Within HSE06@PBE, a wurtzite magnesium telluride(101̄0) slab (4.0 Å slab) is found to have a calculated direct gap E_g,dir of 3.598 eV. As measured, bulk MgTe (β, wurtzite, P63mc) has a band gap of 3.49 eV (direct). The (010) surface of orthorhombic HfSiO₄ (hafnium silicate) [Cmmm] (6.6 Å slab) was studied in PBE, where its calculated direct gap E_g,dir equals 2.134 eV.